NiTi₂As (No. 2), point defect Pb(As), substituted fraction x = 1/8; hybrid DFT (HSE06); ΔE_sub 3.25 eV
Pb2Sn2Se3Te (Pmmm), Bi substituting for Sn, 1 in 8; hybrid DFT (HSE06) (remark: doubtful: it includes the strain energy of another functional's geometry); ΔE_sub 0.66 eV